| formula | space group | theory | remark | average volume per atom [A^3/atom] |
|---|---|---|---|---|
| Zr₄TiSn₃O₁₆ | Pmm2 | rigid-ion Morse (force field) | - | 12.2 |
| Ag2Cu3 | P4/nmm | EAM (force field) | doubtful: it relaxed to a cell whose proportions differ from the given one's by over 8% | 13.9 |
| Sr3LaRuZnO8 | Amm2 | DFT-PBEsol | - | 13.6 |
| Cu4Hg2PbGeS6Se2 | Cm | DFT-PBEsol | - | 21.4 |
| Ta2RuNiSn2 | I-42d | r²SCAN+rVV10 | - | 18.5 |
| Sc₃AgZn₈ | P3m1 | vdW-DF2 | - | 17.2 |
| Zr₂S | Cmcm | PET-OMat-S (machine-learned potential) | - | 20.4 |
| TiV₃ | P4/nmm | r²SCAN+rVV10 | - | 14.1 |
| Mg₄BC | P3m1 | DFT-PBEsol | - | 14.8 |
| Rb₂AgCl₇ | C2/m | PET-OMAD-S (machine-learned potential) | - | 29.5 |
| Fe3Co2Pt4 | C2/m | EAM (force field) | - | 12.6 |
| Y₂Sb | P4/nmm | PET-MAD-S 1.6 (machine-learned potential) | - | 28.5 |